Calculated properties

formula & symmetry & system & expt. & theory & valence band maximum below the vacuum level [eV] \\
\hline
9R-zinc monosulfide & - & (11$\bar{2}$0)-oriented surface, t$_{film}$ = 5.6 Å & ZnS (phase not stated): ionisation energy = 7.5 eV (photothreshold) & DFT-LDA & 6.32 \\
SbPO$_4$ (antimony orthophosphate) & P2$_1$/m & (010)-oriented surface, t$_{film}$ = 14.6 Å & - & r2SCAN meta-GGA & 7.06 \\
NaAgBi2Cl8 & - & sheet & - & LAK & 6.52 \\
AlSb & F-43m & (110) surface, 13.1 Å film & ionisation energy = 5.22 eV (single crystal, (110) face, 2e+17 carriers per cm³, 300 K, p-type, photoemission threshold) & HSE06@PBE & 5.15 \\